Computed values

| formula | space group | functional | computed least direct gap [eV] | computed band gap with spin-orbit coupling [eV] | density [g/cm³] | energy above competing phases [meV/atom] |
|---|---|---|---|---|---|---|
| SrGe4O9 | P321 | DFT-HSE06 | 5.22 | 5.22 | 4.84 | -18 |